According to LDA, wurtzite Zn₀.₆₇Mg₀.₃₃O doped with Sc (12.5% of cation sites), charge-compensated by cation vacancies (6.25% of cation sites) (zero pressure, one Zn₂₃Mg₁₆Sc₆O₄₈ SQS, single-domain state) (remark: the same calculation in r2SCAN+rVV10 missed its lab check; uncertain, as one strain is very soft; functionals disagree widely) has a d33 piezoelectric coefficient of 345.0 pm/V.

At the r2SCAN+rVV10 level, Cd-doped wurtzite ZnS with Cd on 8.33% of cation sites (zero pressure, one Zn₄₄Cd₄S₄₈ SQS, single-domain state) (remark: not checked against measurements) shows a d33 piezoelectric coefficient of 2.8 pm/V, a d31 piezoelectric coefficient of -1.7 pm/V, a d15 piezoelectric coefficient of -5.2 pm/V and a d33,f of a substrate-clamped film along the c axis of 1.65 pm/V.

At the LDA level, polar orthorhombic (Pca21) Hf0.25Zr0.75O2 with Al on 6.25% of the cation sites and compensating vacancies on 1.56% of the O sites (stress-free, one quasi-random Zr23Hf7Al2O63 cell, single domain, axis 1 the long one and 3 along the polarization as counted from fluorite) (remark: not checked against measurements; functionals disagree widely) shows a d33 piezoelectric coefficient of -3.7 pm/V and a d33,f of a substrate-clamped film along the c axis of -5.53 pm/V.

According to HSE06, wurtzite ZnO doped with Sc (12.5% of cation sites), charge-compensated by cation vacancies (6.25% of cation sites) (zero pressure, one Zn₃₉Sc₆O₄₈ SQS, single-domain state) (remark: the same calculation in r2SCAN+rVV10 missed its lab check) has a d33 piezoelectric coefficient of 17.0 pm/V, a d31 piezoelectric coefficient of -6.5 pm/V, a d15 piezoelectric coefficient of -7.6 pm/V and a d33,f of a substrate-clamped film along the c axis of 9.59 pm/V.